Computed values

Sr$_4$Au$_3$Sb (space group I4/mmm, No. 139), ε$_{biax}$ = +2% in the (001) plane by r2SCAN+SOC -> average volume per atom 30 Å^3/atom
Ba4P2S (space group Fd-3m) by DFT-PBEsol -> E$_f$ -1.3 eV atom⁻¹
Hf2TiN (space group Cmmm) by optB88-vdW -> average volume per atom 16 Å^3/atom
Ta$_8$Ru$_3$Zn (space group P4/mmm, No. 123), 12 GPa by DFT-HSE06 -> theoretical band-gap energy 0.0 eV
La$_2$HfScGa$_4$ (space group P4/mmm, No. 123) by DFT-PBEsol -> average volume per atom 21 Å^3/atom
CdHgSeTe (space group Pmm2, No. 25) by LAK (remark: doubtful: the gap is so narrow that the bands may be crossed or inverted) -> theoretical band-gap energy 0.1 eV
TiVCr (space group Imma), on the lattice of TiTaCr by DFT-PBEsol -> bulk modulus 123 GPa
Sn$_2$TiS$_3$Te$_3$ (space group P3m1, No. 156), lattice parameters set to Sn$_2$ZrS$_3$Te$_3$ values by r2SCAN+rVV10 (remark: doubtful: the average over energy may be far from the value at the Fermi level itself, and can even change the other way) -> DOS within ~0.2 eV of E$_F$ 0.247 states/eV per atom
3C-AlN by G0W0+BSE -> index of refraction at 589 nm (excitons included) 2.189; vs experiment: AlN (P63mc): refractive index = 2.19 (at 589 nm)
RuCoAg$_2$Al$_6$ (space group P3m1, No. 156), ε$_{biax}$ = -3.6% in the (10-10) plane by DFT (LDA) -> DOS within ~0.2 eV of E$_F$ 0.350 states/eV per atom
Sb3TeS2 (space group P-3m1) by r2SCAN+D3(BJ) -> hole effective mass m$_h$* harmonically averaged over directions 0.232 m_e
Hg$_4$PbTe$_5$ (space group R-3m, No. 166) by DFT-r2SCAN -> D$_{calc}$ 9.277 g/cm3, average distance from each atom to its closest neighbor 3.061 Å, a 4.354 Å, cell parameter along the c axis 53.88 Å, average nearest-neighbor distance at the 6-coordinate Hg site 3.067 Å
Sr$_2$RuCuZn$_6$ (space group C2/m, No. 12) by DFT-PBEsol (remark: without LO-TO splitting) -> highest-frequency Γ mode without LO–TO splitting 298 cm^-1
PtSi$_2$ (space group Pnnm, No. 58) by r2SCAN-L -> average volume per atom 16 Å^3/atom
C$_6$H$_5$FN$_2$S$_2$ (space group P2$_1$/c, No. 14) by HSE06+D3 -> theoretical minimum direct band gap 3.925 eV, hole effective mass m$_h$* harmonically averaged over directions 4.240 m_e
CSe$_2$ (space group Pbcn, No. 60) by DFT-PBEsol -> theoretical band-gap energy 2.0 eV